Calculated properties

Compound; Symmetry; Theory; Result
NbFeS5; P2_1/m; rVV10; volume per atom 18.5 Å³ per atom
Cr4AgZnSe8; F-43m; DFT-PBEsol; total magnetic moment per atom 0.79 μB per atom